First-principles data

Crystal; Symmetry; System; Functional; Remark; Result
CdHg2In3Sb3O3; Cm; -; GGA-PBEsol; without LO-TO splitting; top zone-centre optical mode 580 cm^-1
ScNb2Zn; P4/mmm; -; r²SCAN; -; volume 17.9 Å^3/atom
MoPt4; I4/m; -0.5% biaxial strain in the (001) plane; HSE; without LO-TO splitting; top zone-centre optical mode 178 cm^-1
L12 Mn3Ge; Pm-3m; under uniaxial strain of +2.4% in the [001] direction; HSE; doubtful; volume 17.0 Å^3/atom
ScWO4; Cmmm; -; r²SCAN; -; "density of states within about 0.2 eV of the Fermi energy 0.273 states/eV per atom; VRH shear modulus G 93.70 GPa; E_VRH 246.3 GPa; VRH Poisson's ratio 0.314; polycrystalline P-wave velocity 7.030 km/s; polycrystalline transverse sound velocity 3.659 km/s"
ordered Mg0.4Zn0.6Se; R3m; -; r²SCAN; doubtful; lattice thermal conductivity in the c direction at room temperature 9.124 W/(m·K)
RbNa2NbO4; I-42m; -; r²SCAN; -; ε(0) 6.2
BaSrAu4O4; I-4m2; -; GGA-PBEsol; -; electron band mass 0.13 m₀
B4N2AsP; Pm; P = 3 GPa; SevenNet-0 (machine-learned potential); doubtful: it relaxed to a cell whose proportions differ from the given one's by over 8%; volume 8.8 Å^3/atom
Ta2AgPdAl2; C2/m; -; PBEsol+DMFT; -; "highest long-lived on-site d-electron moment in the paramagnetic (PM) phase 0.029 Bohr magnetons; instantaneous d-shell moment (maximum over sites) 0.768 Bohr magnetons; quasiparticle mass enhancement 1/Z 1.007"
NaLiAgAs; F-43m; -; PET-MAD-S 1.6 (machine-learned potential); -; "VRH shear modulus G 16.74 GPa; E_VRH 44.80 GPa; elastic tensor component C11 57.37 GPa; elastic tensor component C12 40.68 GPa; elastic tensor component C44 26.59 GPa; VRH Poisson's ratio 0.339"
ordered Si0.5Ge0.5; Pmma; +4.5% biaxial (010) strain at constant perpendicular cell length; HSE; -; calculated direct band gap 0.972 eV
MoRu4Co; R3; +0.8% biaxial strain in the (0001) plane; r2SCAN+rVV10; -; "density of states within about 0.2 eV of the Fermi energy 1.155 states/eV per atom; total energy per atom referenced to zero strain 3.101 meV/atom; mean in-plane stress σ_∥ (positive = tensile) 4.641 GPa"
LiAuO2; C2/m; -; HSE; -; mean bond length between the Li site and its 6 nearest neighbours 2.240 Å
InAl2BAs4; Amm2; -; LAK; -; m_h* (harmonic average over directions) 0.217 m₀
Ta2WV; P4/mmm; -; r²SCAN; -; "density of states within about 0.2 eV of the Fermi energy 1.202 states/eV per atom; Fermi velocity averaged over the Fermi surface 4.917 10⁵ m/s; Drude ħω_p (rms average over x, y and z) 7.554 eV; Drude plasma frequency for light polarized in the basal plane 7.560 eV; intraband plasma frequency ω_p (E ∥ c) 7.541 eV; direction-averaged resistivity scaling figure of merit (ρ_0λ) 5.101 10⁻¹⁶ Ω m²"